First-principles data

| crystal | case | theory | remark | result |
|---|---|---|---|---|
| Ir2 cluster adsorbed on clean alpha-Al2O3(0001) | lowest-energy geometry found, no chemical reaction with the support | r2SCAN+rVV10 | this method missed its lab check; the flat form isn't level | cluster binding energy per atom vs. separated adatoms on the surface (positive = bound) 1.59 eV; detachment energy of one atom to an isolated adatom 3.17 eV; excess energy per atom relative to the bulk metal 3.79 eV; energy released per atom on forming the adsorbed cluster from free gas-phase atoms (positive if exothermic) 3.79 eV |
| reaction PH(OH)(g) + e⁻ → P(OH)⁻(g) + H(g) | - | r2SCAN-D4//ωB97X-D3(BJ) | not checked against measurements | thermodynamic threshold (T = 0 K) 2.54 eV |
| O2 adspecies on the Si termination of NiSi2(111) | - | optB88-vdW//rev-vdW-DF2 | the same calculation in rev-vdW-DF2 missed its lab check; some starts fell apart, so it may be short-lived | adsorbate binding energy (negative = attractive) -2.05 eV; ΔE_form (ref. H2O(g) and H2(g)) 2.72 eV |
| amorphous In-Zn oxide (In:Zn = 1:2) | In atom (bonded to 5 O at 2.08 to 2.24 Å), defect-free, quenched sample 2 | r2SCAN with semicore states | such values missed their lab check, which had only other elements; a learned potential made the glass | C_Q(¹¹⁵In) 205 MHz |
| clean GaAs(001)-β2(2×4) | reaction PH3(g) → PH2* + H* (dissociative adsorption) at the two atoms of one dimer (bare As and bare As), the dimer is a top one, 2.55 nm² cell | transition-state theory on HSE06-D3(BJ)//r2SCAN+rVV10 | r2SCAN+rVV10 missed its lab check on barriers | log10 of the rate in s⁻¹ per unoccupied site for gas-phase reactant at 1 Torr crossing the barrier at 400 °C -3.4; log10 of the rate in s⁻¹ per unoccupied site for gas-phase reactant at 1 Torr crossing the barrier at 550 °C -2.3; log10 of the rate in s⁻¹ per unoccupied site for gas-phase reactant at 1 Torr crossing the barrier at 700 °C -1.5; log10[k(400 °C)/s⁻¹], starting from the adsorbed state 0.4; log10[k(550 °C)/s⁻¹], starting from the adsorbed state 2.6; log10[k(700 °C)/s⁻¹], starting from the adsorbed state 4.1 |
| gaseous quintet MoH2Cp(CO)(NO) | - | ωB97X-D3(BJ) | a species has a lower, rearranged form; a species is a high-lying quintet, not what would really form | electric dipole magnitude 5.03 D |
| gas-phase dissociative ionization e⁻ + iPrCpH → C8H11⁺ (SMILES C[C](C)C1=CC=CC1) + H + 2 e⁻ | parent molecule: 1-isopropylcyclopentadiene | r2SCAN-D4//ωB97X-D3(BJ) | - | thermodynamic threshold (T = 0 K) 9.28 eV |
| amorphous indium-gallium oxide (2:1 In:Ga) | In atom (neighbours O at 2.12, 2.13, 2.18, 2.22 and 2.28 Å; H at 1.95 Å; nearest metal Ga at 2.95 Å; 1.95 Å from the defect) at an O vacancy holding two H (charge 0; as two H on metals; the missing O was bonded to 4 In; nearest metals In at 2.1 Å, In at 2.2 Å, In at 2.6 Å, In at 2.6 Å and In at 3.5 Å) | DFT-r2SCAN | such values missed their lab check, which had only other elements; a learned potential made the glass | C_Q(¹¹⁵In) 218 MHz; electric-field-gradient (EFG) asymmetry η 0.71 |